[r2SCAN] Nd2Fe2O3Se2 (I4/mmm): formation energy = -2.21 eV per atom
[r2SCAN] La2Pd3Cu (Pmm2): D(EF) = 0.43 per eV per atom
[r2SCAN+rVV10] SrLa3Y2Te6 (C2/m): formation energy = -1.75 eV per atom
[r2SCAN+U+rVV10] PbMnIn2Br6 (P21/c): magnetic moment = 0.00 μB per atom
[r2SCAN+U] YCr(PO4)2 (P-3m1): avg. Bader vol. (Y) = 12.9 Å3, avg. Bader vol. (Cr) = 7.7 Å3, avg. Bader vol. (P) = 2.6 Å3, avg. Bader vol. (O) = 14.4 Å3
[r2SCAN+rVV10] GeIrSe4 (C2/m): Vzz(Ge) = -4.60 ×10²¹ V/m², quadrupole asymmetry parameter for germanium = 0.52, Ge quadrupolar coupling constant CQ (absolute value) = 21.8 MHz, highest nuclear quadrupole resonance frequency of germanium = 3.55 MHz
[r2SCAN+rVV10] Cu2(SeH)Se (C2/m): avg. Bader vol. (Cu) = 14.1 Å3, avg. Bader vol. (H) = 6.1 Å3, avg. Bader vol. (Se) = 25.4 Å3
[r2SCAN+rVV10] Rb3YU2Se6 (C2/m): calculated Eg = 0.40 eV